crystal	system	method	remark	bond dissociation energy at 0 K [eV]
gas-phase dissociation SnMe2Et → SnMe2 + C2H5	-	r2SCAN-D4//ωB97X-D3(BJ)	not checked against measurements	1.40
the gas-phase dissociation SnCl2(OH) → SnCl(OH) + Cl	-	PBE0-D3(BJ)//ωB97X-D3(BJ)	not checked against measurements	1.85
reaction CrO2Cl(NH2)(g) → CrO2(NH2)(g) + Cl(g)	-	PBE0-D3(BJ)//ωB97X-D3(BJ)	not checked against measurements; the double hybrid and the other functionals disagree	3.02
the gas-phase dissociation Pd(acac) → Pd + acac	acac: acetylacetonato	ωB97M-V//ωB97X-D3(BJ)	not checked against measurements	2.38
gas-phase dissociation ZnMeI → ZnI + CH3	-	CCSD(T)//ωB97X-D3(BJ)	not checked against measurements	3.15
reaction SeO(OH)2(g) → Se(OH)2(g) + O(g)	-	CCSD(T)//ωB97X-D3(BJ)	not checked against measurements	4.13
AlH2(OH2)(g) dissociating to AlH2(g) and H2O(g)	-	CCSD(T)//ωB97X-D3(BJ)	not checked against measurements	0.62
gas-phase dissociation CF3CF=CH2 → CF3 + CH2=CF	parent molecule: 2,3,3,3-tetrafluoropropene	PBE0-D3(BJ)//ωB97X-D3(BJ)	not checked against measurements	4.39
Ru(PF3)2(g) dissociating to Ru(PF3)(g) and PF3(g)	-	ωB97M-V//ωB97X-D3(BJ)	not checked against measurements; a ground state's spin is unsure	1.52
gas-phase dissociation CH2OMe → OCH3 + CH2	parent molecule: methoxymethyl radical	CCSD(T)//ωB97X-D3(BJ)	not checked against measurements	4.14
gas-phase dissociation AlH(NMe3) → Al(NMe3) + H	-	r2SCAN-D4//ωB97X-D3(BJ)	not checked against measurements	2.99
the gas-phase dissociation AgCl(CO) → Ag(CO) + Cl	-	r2SCAN-D4//ωB97X-D3(BJ)	not checked against measurements	4.39